Computed values

| compound | space group | functional | volume per atom [Å³ per atom] |
|---|---|---|---|
| C2CuNa | P4/mmm, No. 123 | DFT-PBEsol | 17 |